Q: What does r2SCAN+rVV10 give for a bilayer of GaSe-type GaInS2 (S-In-Ga-S from the bottom) on GaSe in AbbA BaaB stacking (stacking notation starts at the bottom, capitals mark anions, common in-plane lattice imposed on the layers) (remark: not checked against measurements)?
A: The d$_{int}$ (distance between the layers' facing atomic planes) is 3.212 Å, the electrostatic potential jump from the vacuum below to the vacuum above is 328.4 mV, the interlayer shear mode frequency in the rigid-layer approximation is 13.6 cm-1, the ω$_{LBM}$ (rigid layers) is 26.8 cm-1 and the net number of electrons transferred per unit area from the lower layer to the upper layer is 1.34 ×10¹² cm⁻².

Q: What does optB86b-vdW give for a bilayer of BiTeI (Te-Bi-I from the bottom) on BiTeI (I-Bi-Te from the bottom) in AcB CaB stacking (sites labeled bottom to top, uppercase for anions and lowercase for cations) (remark: not checked against measurements; sensitive to the choice of valence shells)?
A: The d$_{int}$ (distance between the layers' facing atomic planes) is 3.048 Å.

Task: estimate the optB86b-vdW result for a bilayer of H-MoSTe (S-Mo-Te from the bottom) on H-MoSTe (Te-Mo-S from the bottom) in AbA BaB stacking (sites labeled bottom to top, uppercase for anions and lowercase for cations) (remark: not checked against measurements; sensitive to the choice of valence shells).
Answer: d$_{int}$ (distance between the layers' facing atomic planes) 3.021 Å

Task: estimate the DFT-LDA result for a parallel bilayer of boron phosphide in Ab Bc stacking (sites labeled bottom to top, uppercase for anions and lowercase for cations) (remark: not checked against measurements).
Answer: d$_{int}$ (distance between the layers' facing atomic planes) 3.536 Å, electrostatic potential jump from the vacuum below to the vacuum above 146.2 mV, interlayer shear mode frequency in the rigid-layer approximation 34.4 cm-1, ω$_{LBM}$ (rigid layers) 68.1 cm-1 and V$_{top}$ − V$_{bottom}$ (mean electrostatic potential at each layer's atoms) 150.8 mV

Task: estimate the optB86b-vdW result for an antiparallel bilayer of GaSe-type InS on ZrSe$_{2}$ in AbC AccA stacking (stacking notation starts at the bottom, capitals mark anions, common in-plane lattice imposed on the layers) (remark: not checked against measurements; sensitive to the choice of valence shells).
Answer: d$_{int}$ (distance between the layers' facing atomic planes) 3.000 Å

Task: estimate the optB86b-vdW result for an antiparallel CdCl$_{2}$/HfSe$_{2}$ heterobilayer with AbC AcB stacking (CdCl$_{2}$ on top) (stacking notation starts at the bottom, capitals mark anions, common in-plane lattice imposed on the layers) (remark: not checked against measurements; sensitive to the choice of valence shells).
Answer: d$_{int}$ (distance between the layers' facing atomic planes) 3.060 Å

Task: estimate the optB86b-vdW result for bilayer MgBr$_{2}$ (antiparallel, AbC AcB stacking) (sites labeled bottom to top, uppercase for anions and lowercase for cations) (remark: not checked against measurements; sensitive to the choice of valence shells).
Answer: d$_{int}$ (distance between the layers' facing atomic planes) 3.257 Å

Q: What does r2SCAN+rVV10 give for an antiparallel bilayer of H-WTe2 in AbA CbC stacking (sites labeled bottom to top, uppercase for anions and lowercase for cations)?
A: The d$_{int}$ (distance between the layers' facing atomic planes) is 3.749 Å, the interlayer shear mode frequency in the rigid-layer approximation is 7.5 cm-1 and the ω$_{LBM}$ (rigid layers) is 19.2 cm-1.